amorphous quaternary In-Ga-Zn-O oxide, In:Ga:Zn = 3:1:1 by atom count by HSE06 hybrid DFT (remark: a learned potential made the glass; this method's gaps are too narrow, to judge by measurements; larger cells give narrower gaps) → calculated gap with band-tail states included 2.22 eV
amorphous InGaZnO4 of low density (5.53 g/cm³) by DD-RSH-CAM (Thomas-Fermi range) (remark: a learned potential made the glass; this method's gaps are too wide, to judge by measurements; larger cells give narrower gaps) → calculated gap with band-tail states included 4.46 eV
borosilicate glass with four B to 15 Si by HSE06 on r2SCAN+rVV10 cells (remark: the glass is a bond-switching model) → calculated Eg (tail states included) 7.48 eV
amorphous quaternary In-Ga-Zn-O oxide, In:Ga:Zn = 5:1:6 by atom count by DD-PBE0 (remark: a learned potential made the glass; larger cells give narrower gaps) → calculated gap with band-tail states included 2.91 eV
amorphous GeS2 by HSE06 on r2SCAN+rVV10 cells (remark: a learned potential made the glass) → calculated Eg (tail states included) 2.33 eV
amorphous quaternary In-Ga-Zn-O oxide, In:Ga:Zn = 1:4:1 by atom count by G₀W₀@r2SCAN (remark: a learned potential made the glass; larger cells give narrower gaps) → calculated gap with band-tail states included 3.59 eV
amorphous ternary In-Ga-O oxide, In:Ga = 1:1 by atom count by G₀W₀@r2SCAN (remark: a learned potential made the glass; larger cells give narrower gaps) → calculated gap with band-tail states included 3.05 eV
amorphous Sn-Zn oxide (Sn:Zn = 1:2) by HISS (remark: a learned potential made the glass; not checked against measurements; larger cells give narrower gaps) → calculated gap with band-tail states included 3.30 eV
amorphous ternary Sn-Zn-O oxide, Sn:Zn = 1:1 by atom count by HSE06 hybrid DFT (remark: a learned potential made the glass; not checked against measurements; this method's gaps are too narrow, to judge by measurements on In-Ga-Zn oxides; larger cells give narrower gaps) → calculated gap with band-tail states included 2.31 eV
amorphous LaAlO3 by DD-PBE0 on r2SCAN+rVV10 cells (remark: a learned potential made the glass) → calculated Eg (tail states included) 6.30 eV
amorphous ternary Ga-Zn-O oxide, Ga:Zn = 2:1 by atom count by DD-RSH-CAM (Thomas-Fermi range) (remark: a learned potential made the glass; this method's gaps are too wide, to judge by measurements; larger cells give narrower gaps) → calculated gap with band-tail states included 5.25 eV
amorphous Al3O3N by DD-PBE0 on r2SCAN+rVV10 cells (remark: a learned potential made the glass) → calculated Eg (tail states included) 5.99 eV
amorphous Ga-Zn oxide (Ga:Zn = 1:5) by HSE06 hybrid DFT (remark: a learned potential made the glass; this method's gaps are too narrow, to judge by measurements; larger cells give narrower gaps) → calculated gap with band-tail states included 2.52 eV
amorphous ternary In-Ga-O oxide, In:Ga = 1:5 by atom count by G₀W₀@r2SCAN (remark: a learned potential made the glass; larger cells give narrower gaps) → calculated gap with band-tail states included 3.72 eV
amorphous Sc2O3 by DD-PBE0 on r2SCAN+rVV10 cells (remark: a learned potential made the glass) → calculated Eg (tail states included) 6.14 eV
amorphous ternary In-Sc-O oxide, In:Sc = 5:1 by atom count by HSE06 hybrid DFT (remark: a learned potential made the glass; not checked against measurements; this method's gaps are too narrow, to judge by measurements on In-Ga-Zn oxides; larger cells give narrower gaps) → calculated gap with band-tail states included 2.43 eV
amorphous quaternary In-Ga-Zn-O oxide, In:Ga:Zn = 2:2:1 by atom count by HISS (remark: a learned potential made the glass; larger cells give narrower gaps) → calculated gap with band-tail states included 3.44 eV
amorphous ternary In-Zn-O oxide, In:Zn = 5:1 by atom count by G₀W₀@r2SCAN (remark: a learned potential made the glass; larger cells give narrower gaps) → calculated gap with band-tail states included 2.08 eV
amorphous CaMgSi2O6 by DD-PBE0 on r2SCAN+rVV10 cells (remark: a learned potential made the glass) → calculated Eg (tail states included) 7.95 eV
amorphous Y2O3 by HSE06 on r2SCAN+rVV10 cells (remark: a learned potential made the glass) → calculated Eg (tail states included) 5.28 eV
amorphous In-Sn oxide (In:Sn = 5:1) by r2SCAN meta-GGA (remark: a learned potential made the glass; not checked against measurements; this method's gaps are too narrow, to judge by measurements on In-Ga-Zn oxides; larger cells give narrower gaps) → calculated gap with band-tail states included 0.95 eV
amorphous WO3 by PBEsol on r2SCAN+rVV10 cells (remark: a learned potential made the glass) → calculated Eg (tail states included) 2.35 eV
amorphous Al2SiO5 by DD-PBE0 on r2SCAN+rVV10 cells (remark: a learned potential made the glass) → calculated Eg (tail states included) 7.94 eV
amorphous In-Hf-Zn oxide (In:Hf:Zn = 3:1:2) by r2SCAN meta-GGA (remark: a learned potential made the glass; not checked against measurements; this method's gaps are too narrow, to judge by measurements on In-Ga-Zn oxides; larger cells give narrower gaps) → calculated gap with band-tail states included 1.48 eV
amorphous ternary In-Ga-O oxide, In:Ga = 2:1 by atom count by HISS (remark: a learned potential made the glass; larger cells give narrower gaps) → calculated gap with band-tail states included 3.40 eV
amorphous Ta2O5 by DD-PBE0 on r2SCAN+rVV10 cells (remark: a learned potential made the glass) → calculated Eg (tail states included) 5.39 eV
phosphosilicate glass with one P to eight Si by DD-PBE0 on r2SCAN+rVV10 cells (remark: the glass is a bond-switching model) → calculated Eg (tail states included) 10.04 eV
amorphous quaternary In-Ga-Zn-O oxide, In:Ga:Zn = 2:1:1 by atom count by DD-PBE0 (remark: a learned potential made the glass; larger cells give narrower gaps) → calculated gap with band-tail states included 3.19 eV
silicon-rich hydrogenated amorphous silicon nitride (SiN:H) with 13% H by DD-PBE0 on r2SCAN+rVV10 cells (remark: the glass is a bond-switching model) → calculated Eg (tail states included) 4.03 eV
amorphous quaternary In-Ga-Zn-O oxide, In:Ga:Zn = 10:1:1 by atom count by HISS (remark: a learned potential made the glass; larger cells give narrower gaps) → calculated gap with band-tail states included 2.95 eV
amorphous ternary In-Sn-O oxide, In:Sn = 9:1 by atom count by HISS (remark: a learned potential made the glass; not checked against measurements; larger cells give narrower gaps) → calculated gap with band-tail states included 2.88 eV